Calculated properties

crystal	symmetry	theory	result
La2RhGa4Sn2	I4/mmm	r²SCAN	absorptive part of the interband relative permittivity at 3 eV 17; absorptive part of the interband relative permittivity at 5 eV 9.6
barium magnesium iron oxide Ba₂MgFeO₆	Fm3̄m	r2SCAN+U	absorptive part of the interband relative permittivity at 3 eV 3.8; absorptive part of the interband relative permittivity at 5 eV 1.4
W₂Cr₃Fe intermetallic	R3̄m	r²SCAN	absorptive part of the interband relative permittivity at 3 eV 24; absorptive part of the interband relative permittivity at 5 eV 19
Cu₂RhSe₂S	C2/m	r²SCAN	absorptive part of the interband relative permittivity at 3 eV 7.9; absorptive part of the interband relative permittivity at 5 eV 5.8
V₆WMo₅ intermetallic	Immm	r²SCAN	absorptive part of the interband relative permittivity at 0.5 eV 55; absorptive part of the interband relative permittivity at 0.75 eV 34; absorptive part of the interband relative permittivity at 1 eV 29; absorptive part of the interband relative permittivity at 1.25 eV 27; absorptive part of the interband relative permittivity at 1.5 eV 28; absorptive part of the interband relative permittivity at 2 eV 27
potassium tin arsenide K₃SnAs₃	Cm	r2SCAN+rVV10	absorptive part of the interband relative permittivity at 3 eV 9.1; absorptive part of the interband relative permittivity at 5 eV 7.9
Ba₃Sn₅ intermetallic	Cmcm	r²SCAN	absorptive part of the interband relative permittivity at 0.5 eV 22; absorptive part of the interband relative permittivity at 0.75 eV 21; absorptive part of the interband relative permittivity at 1 eV 17; absorptive part of the interband relative permittivity at 1.25 eV 18; absorptive part of the interband relative permittivity at 1.5 eV 13; absorptive part of the interband relative permittivity at 2 eV 19
HfV2	I4122	r²SCAN	absorptive part of the interband relative permittivity at 3 eV 18; absorptive part of the interband relative permittivity at 5 eV 7.8
barium palladium tin antimonide BaPd₂SnSb	P2₁/m	r²SCAN	absorptive part of the interband relative permittivity at 0.5 eV 53; absorptive part of the interband relative permittivity at 0.75 eV 33; absorptive part of the interband relative permittivity at 1 eV 25; absorptive part of the interband relative permittivity at 1.25 eV 19; absorptive part of the interband relative permittivity at 1.5 eV 16; absorptive part of the interband relative permittivity at 2 eV 7.9
SrAu2GaGe	P4/nmm	r²SCAN	absorptive part of the interband relative permittivity at 3 eV 8.1; absorptive part of the interband relative permittivity at 5 eV 6.3
ZrCu₄Zn₄ intermetallic	I4/mmm	r²SCAN	absorptive part of the interband relative permittivity at 0.5 eV 72; absorptive part of the interband relative permittivity at 0.75 eV 37; absorptive part of the interband relative permittivity at 1 eV 25; absorptive part of the interband relative permittivity at 1.25 eV 33; absorptive part of the interband relative permittivity at 1.5 eV 28; absorptive part of the interband relative permittivity at 2 eV 24
Mg₄In intermetallic	I4/m	r²SCAN	absorptive part of the interband relative permittivity at 3 eV 3.9; absorptive part of the interband relative permittivity at 5 eV 0.76